Simulation summary

N12 predicts that Hf<sub>La</sub> in LaRu<sub>2</sub>AlO<sub>6</sub> in No. 31 (substitution level 1/4) has a density of states within about 0.4 eV of the Fermi level of 0.616 states/eV per atom.

PBEsol+DMFT gives ZrTi2Pd4Sb4 in I-42m a largest lasting moment of a d shell in the paramagnet of 0.045 μB and a largest instantaneous moment of a d shell of 1.617 μB.

r2SCAN gives the ordered Mg<sub>0.5</sub>Zn<sub>0.5</sub>Se<sub>0.75</sub>Te<sub>0.25</sub>(010) surface in No. 8 (8.3 Å slab) a surface energy of 0.42 J/m2.

r²SCAN+D3(BJ) gives a two-dimensional (2D) nanosheet of plutonium(III) bromide in No. 63 (2L) a magnetic moment of 1.25 μB/atom.

SG4 gives the Ti<sub>3</sub>Ga(111) surface in No. 221 (9.2 Å slab) a work function of 4.25 eV.

PBEsol gives the HfMoSb<sub>4</sub>(010) surface in No. 8 (5.4 Å slab) a work function of 4.25 eV.

WC predicts that Mo<sub>Nb</sub> (3-fold site) in Nb<sub>4</sub>AlC<sub>3</sub> MAX phase (12.5% Mo-doped) has a density of states within about 0.4 eV of the Fermi level of 0.365 states/eV per atom.

r²SCAN+rVV10 predicts that the (001) surface of Ru3Rh2CoAl6 in Immm (12.5 Å film) has a density of states within about 0.2 eV of the Fermi level of 0.398 states/eV per atom.

HSE06+D3 predicts that ZrBr<sub>2</sub>I<sub>2</sub> in No. 15 has a theoretical band gap of 3.20 eV.

DD-r²SCANH gives S_Cl in PbN3Cl in P2_1/m, No. 11 (1 in every 6 substituted) a largest spin moment on one atom of 0.391 μB.

HSE12s predicts that the ScHfAu<sub>4</sub>(010) surface in No. 12 (3.5 Å slab) has a theoretical band gap of 0.00 eV.

DD-r²SCANH predicts that neutral Mg<sub>Zn</sub> (site 3 of 5) in MgZn<sub>5</sub>S<sub>5</sub>Se in No. 8 (supercell size: 36 atoms) has a theoretical widest gap near the Fermi level of 3.658 eV and a theoretical gap between filled and empty levels of 3.658 eV.